Simulation summary

| Crystal | Space group | Method | Result | experimental value |
|---|---|---|---|---|
| antiperovskite Ho3InN | - | PBEsol, quasi-harmonic to first order | average linear thermal expansion coefficient from 300 to 1000 K calculated with PBEsol 9.3 ×10⁻⁶ K⁻¹; direction-averaged linear CTE at 300 K from PBEsol 8.6 ×10⁻⁶ K⁻¹; PBEsol Grüneisen parameter γ at 300 K 1.37; PBEsol thermal pressure coefficient at 300 K 2.52 MPa/K | - |
| Nb7B6C3 | Cmmm | PBEsol, quasi-harmonic to first order | average linear thermal expansion coefficient from 300 to 1000 K calculated with PBEsol 6.7 ×10⁻⁶ K⁻¹; direction-averaged linear CTE at 300 K from PBEsol 5.3 ×10⁻⁶ K⁻¹; PBEsol Grüneisen parameter γ at 300 K 1.67; PBEsol thermal pressure coefficient at 300 K 4.64 MPa/K | - |
| cubic Ca5Ge6Pd6 | Im-3m | PBEsol, quasi-harmonic to first order | average linear thermal expansion coefficient from 300 to 1000 K calculated with PBEsol 14.1 ×10⁻⁶ K⁻¹; direction-averaged linear CTE at 300 K from PBEsol 13.6 ×10⁻⁶ K⁻¹; PBEsol Grüneisen parameter γ at 300 K 1.57; PBEsol thermal pressure coefficient at 300 K 3.22 MPa/K | - |
| tetragonal ErO4P | - | PBEsol, quasi-harmonic to first order | average linear thermal expansion coefficient from 300 to 1000 K calculated with PBEsol 5.6 ×10⁻⁶ K⁻¹; direction-averaged linear CTE at 300 K from PBEsol 4.5 ×10⁻⁶ K⁻¹; PBEsol Grüneisen parameter γ at 300 K 0.83; PBEsol thermal pressure coefficient at 300 K 2.00 MPa/K; (1/a)(da/dT) at 300 K from PBEsol 3.7 ×10⁻⁶ K⁻¹; b-axis coefficient of thermal expansion α_b at 300 K calculated with PBEsol 3.7 ×10⁻⁶ K⁻¹ | linear thermal expansion coefficient = 6 10⁻⁶/K (zircon, 293 to 1273 K, dilatometer) |
| filled skutterudite LaOs4P12 | - | PBEsol, quasi-harmonic to first order | average linear thermal expansion coefficient from 300 to 1000 K calculated with PBEsol 7.0 ×10⁻⁶ K⁻¹; direction-averaged linear CTE at 300 K from PBEsol 6.0 ×10⁻⁶ K⁻¹; PBEsol Grüneisen parameter γ at 300 K 1.46; PBEsol thermal pressure coefficient at 300 K 3.35 MPa/K | - |
| orthorhombic Au3Mg2PbPr3 | Amm2 | PBEsol, quasi-harmonic to first order | average linear thermal expansion coefficient from 300 to 1000 K calculated with PBEsol 14.9 ×10⁻⁶ K⁻¹; direction-averaged linear CTE at 300 K from PBEsol 14.5 ×10⁻⁶ K⁻¹; PBEsol Grüneisen parameter γ at 300 K 1.85; PBEsol thermal pressure coefficient at 300 K 3.11 MPa/K | - |
| cubic NdP | Fm-3m | PBEsol, quasi-harmonic to first order | average linear thermal expansion coefficient from 300 to 1000 K calculated with PBEsol 9.4 ×10⁻⁶ K⁻¹; direction-averaged linear CTE at 300 K from PBEsol 8.9 ×10⁻⁶ K⁻¹; PBEsol Grüneisen parameter γ at 300 K 1.42 | - |
| Fe4ZnB4 | Pmmn | PBEsol, quasi-harmonic to first order | average linear thermal expansion coefficient from 300 to 1000 K calculated with PBEsol 11.1 ×10⁻⁶ K⁻¹; direction-averaged linear CTE at 300 K from PBEsol 9.6 ×10⁻⁶ K⁻¹; PBEsol Grüneisen parameter γ at 300 K 1.55; PBEsol thermal pressure coefficient at 300 K 5.85 MPa/K | - |
| hexagonal Sb3SiZr5 | P63/mcm | PBEsol, quasi-harmonic to first order | average linear thermal expansion coefficient from 300 to 1000 K calculated with PBEsol 9.6 ×10⁻⁶ K⁻¹; direction-averaged linear CTE at 300 K from PBEsol 9.1 ×10⁻⁶ K⁻¹; PBEsol Grüneisen parameter γ at 300 K 1.77; PBEsol thermal pressure coefficient at 300 K 3.40 MPa/K | - |
| Ti2ZnC | P63/mmc | PBEsol, quasi-harmonic to first order | average linear thermal expansion coefficient from 300 to 1000 K calculated with PBEsol 10.6 ×10⁻⁶ K⁻¹; direction-averaged linear CTE at 300 K from PBEsol 9.5 ×10⁻⁶ K⁻¹; PBEsol Grüneisen parameter γ at 300 K 1.45 | - |
| tetragonal Ga2Nb3 | P4/mbm | PBEsol, quasi-harmonic to first order | average linear thermal expansion coefficient from 300 to 1000 K calculated with PBEsol 7.6 ×10⁻⁶ K⁻¹; direction-averaged linear CTE at 300 K from PBEsol 7.1 ×10⁻⁶ K⁻¹; PBEsol Grüneisen parameter γ at 300 K 1.63 | - |
| HoHg | Pm-3m | PBEsol, quasi-harmonic to first order | average linear thermal expansion coefficient from 300 to 1000 K calculated with PBEsol 12.8 ×10⁻⁶ K⁻¹; direction-averaged linear CTE at 300 K from PBEsol 12.8 ×10⁻⁶ K⁻¹; PBEsol Grüneisen parameter γ at 300 K 1.68 | - |
| Rh2Te3 | R-3c | PBEsol, quasi-harmonic to first order | average linear thermal expansion coefficient from 300 to 1000 K calculated with PBEsol 7.3 ×10⁻⁶ K⁻¹; PBEsol Grüneisen parameter γ at 300 K 1.27; (1/a)(da/dT) at 300 K from PBEsol 13.6 ×10⁻⁶ K⁻¹; b-axis coefficient of thermal expansion α_b at 300 K calculated with PBEsol 13.6 ×10⁻⁶ K⁻¹; PBEsol linear thermal expansion coefficient along the c axis at 300 K -6.2 ×10⁻⁶ K⁻¹ | - |
| trigonal Al4C4Hf | P-3m1 | PBEsol, quasi-harmonic to first order | average linear thermal expansion coefficient from 300 to 1000 K calculated with PBEsol 7.5 ×10⁻⁶ K⁻¹; direction-averaged linear CTE at 300 K from PBEsol 5.8 ×10⁻⁶ K⁻¹; PBEsol Grüneisen parameter γ at 300 K 1.26; PBEsol thermal pressure coefficient at 300 K 3.13 MPa/K | - |
| TaPdPt2 | Pmmn | PBEsol, quasi-harmonic to first order | average linear thermal expansion coefficient from 300 to 1000 K calculated with PBEsol 8.0 ×10⁻⁶ K⁻¹; direction-averaged linear CTE at 300 K from PBEsol 7.7 ×10⁻⁶ K⁻¹; PBEsol Grüneisen parameter γ at 300 K 2.38; PBEsol thermal pressure coefficient at 300 K 6.30 MPa/K | - |
| Ca2Pt3Si5 | Ibam | PBEsol, quasi-harmonic to first order | average linear thermal expansion coefficient from 300 to 1000 K calculated with PBEsol 10.9 ×10⁻⁶ K⁻¹; direction-averaged linear CTE at 300 K from PBEsol 10.1 ×10⁻⁶ K⁻¹; PBEsol Grüneisen parameter γ at 300 K 1.76; PBEsol thermal pressure coefficient at 300 K 3.91 MPa/K | - |
| orthorhombic Ge5Pd3Yb2 | Ibam | PBEsol, quasi-harmonic to first order | average linear thermal expansion coefficient from 300 to 1000 K calculated with PBEsol 13.9 ×10⁻⁶ K⁻¹; direction-averaged linear CTE at 300 K from PBEsol 13.3 ×10⁻⁶ K⁻¹; PBEsol Grüneisen parameter γ at 300 K 1.82; PBEsol thermal pressure coefficient at 300 K 4.05 MPa/K | - |
| orthorhombic BaNaOs4P4 | Cmmm | PBEsol, quasi-harmonic to first order | average linear thermal expansion coefficient from 300 to 1000 K calculated with PBEsol 14.0 ×10⁻⁶ K⁻¹; direction-averaged linear CTE at 300 K from PBEsol 13.4 ×10⁻⁶ K⁻¹; PBEsol Grüneisen parameter γ at 300 K 1.31 | - |